Calculated properties

1. Ti<sub>2</sub>TaSe<sub>4</sub>Te<sub>2</sub> (P3m1), -2% biaxial strain parallel to (0001): r2SCAN+D3(BJ) strain perpendicular to the (0001) plane 0.924 %
2. Ga<sub>3</sub>Rh<sub>4</sub>Zr (R-3m), +1% biaxial strain parallel to (0001): r2SCAN strain perpendicular to the (0001) plane -0.935 %